First-principles data

o-hafnium oxide (Pca2₁), In incorporated on the Hf sublattice, net spin 1 μB at charge 0 and 0 μB at charge -1 by DD-r2SCAN (remark: the same atoms are lower as another defect) -> ΔQ in the one-dimensional configuration coordinate diagram (0/-1) 3.43 amu^½ Å, peak atomic displacement for the 0/-1 charge-state pair 0.17 Å
β-silicon carbide, Fe incorporated on the Si sublattice, net spin 4 μB at charge 0 and 5 μB at charge -1 by HISS -> ΔQ in the one-dimensional configuration coordinate diagram (0/-1) 0.65 amu^½ Å, peak atomic displacement for the 0/-1 charge-state pair 0.05 Å
gallium arsenide (GaAs), Ti in an interstitial position, net spin 2 μB at charge +2 and 3 μB at charge +1 by r2SCAN -> ΔQ in the one-dimensional configuration coordinate diagram (+2/+1) 1.69 amu^½ Å, peak atomic displacement for the +2/+1 charge-state pair 0.10 Å
gallium nitride (GaN), complex of Cd incorporated on the Ga sublattice and a vacant Ga site, net spin 0 μB at charge 0 and 1 μB at charge -1, in a metastable form at charge -1 by HISS (remark: the same atoms are lower as another defect) -> ΔQ in the one-dimensional configuration coordinate diagram (0/-1) 2.80 amu^½ Å, peak atomic displacement for the 0/-1 charge-state pair 0.18 Å